Calculated properties

We ran r²SCAN on RbAgHfF6 (space group P-31c, #163) and found that its electrons per atom (filled shells, F 2p) is 5.6 and its band centre from the valence band top (filled shells, F 2p) is -3.61 eV.

When SrYAg10 (space group Pmmm, #47) is calculated with r²SCAN, the mean Bader basin volume (Sr) is 20.2 Å³, the mean Bader basin volume (Y) is 18.5 Å³ and the mean Bader basin volume (Ag) is 21.3 Å³.

We ran r²SCAN on NaPdInF6 (space group P-31c) and found that its nearest neighbours (In–F) is 2.09 Å, its nearest neighbours (Pd–F) is 2.18 Å and its nearest neighbours (Na–F) is 2.32 Å.

We ran r²SCAN on La2RuAu (space group P2/m, #10) and found that its nearest neighbours (La–Ru) is 2.81 Å and its nearest neighbours (La–Au) is 3.28 Å.

We ran r²SCAN on CaY3Ag2 (space group Pmc21, #26) and found that its electrons per atom (filled shells, Y 4d) is 2.2, its band centre from the Fermi level (filled shells, Y 4d) is -1.20 eV, its electrons per atom (filled shells, Ag 4d) is 9.7 and its band centre from the Fermi level (filled shells, Ag 4d) is -5.19 eV.

When SrPt2GaSn (space group P21/m, #11) is calculated with r²SCAN, the unscreened plasma energy of free electrons is 4.26 eV, the least unscreened plasma energy over polarisations is 3.57 eV, the lowest plasmon is 12.46 eV, the plasmonic quality −ε1/ε2 at 633 nm is 0.60, the sunlight absorbed by an opaque piece is 36 % and the daylight through a 10 nm film is 32 %.

We ran r²SCAN on ZrAu4 (space group I4/m, #87) (remark: metallic, and in good metals electrons carry most of the heat) and found that its bulk over shear modulus is 4.42, its longitudinal sound speed is 3.55 km/s, its transverse sound speed is 1.48 km/s, its mean sound speed is 1.67 km/s, its Debye temperature is 190 K and its minimum lattice thermal conductivity is 0.53 W/(m K).

We ran r²SCAN on ZrRh4Al3 (space group R-3m, #166) and found that its nearest neighbours (Rh–Al) is 2.54 Å and its nearest neighbours (Zr–Rh) is 2.70 Å.

When Ca3Ni7Ga2 (space group R-3m, #166) is calculated with r²SCAN, the width of hyperbolic range is 0.00 eV and the mean interband ε2 from 800 to 2500 nm is 50.

We ran r²SCAN on Fr2KPdF6 (space group I4/mmm, #139) and found that its electron mass (in the ab plane) is 26 m_e.

We ran r²SCAN on KNa2PbF8 (space group P2/m, #10) and found that its nearest neighbours (F–F) is 1.97 Å, its nearest neighbours (Pb–F) is 2.08 Å, its nearest neighbours (Na–F) is 2.24 Å and its nearest neighbours (K–F) is 2.67 Å.

We ran r²SCAN on TiRuRhZn (space group F-43m) and found that its volume is 13.8 Å³ per atom.

We ran HSE on CeTiV2O6 (space group P1, #1) and found that its calculated band gap is 2.03 eV.

We ran HSE on NiCoAsO6 (space group P-31c, #163) and found that its calculated gap of one spin is 3.41 eV.

We ran r²SCAN on CaMgPt2Si2 (space group P-3m1, #164) and found that its field gradient Vzz (Ca) is -0.97 ×10²¹ V/m², its field gradient's asymmetry (Ca) is 0.00, its quadrupole coupling size (Ca) is 0.958 MHz, its highest NQR line (Ca) is 0.205 MHz, its field gradient Vzz (Mg) is 0.80 ×10²¹ V/m² and its field gradient's asymmetry (Mg) is 0.00.

We ran r²SCAN+U+rVV10 on Tl3SrMn2Cl9 (space group P-3m1, #164) and found that its volume is 28.1 Å³ per atom.